Simulation summary

[DFT-r2SCAN] La2PdSi3 (Pmm2): formation energy from the elements = -0.9 eV atom⁻¹
[DFT (LDA)] triclinic InSb2Te (P-1) (remark: doubtful: it includes the strain energy of another functional's geometry): formation energy from the elements = -0.1 eV atom⁻¹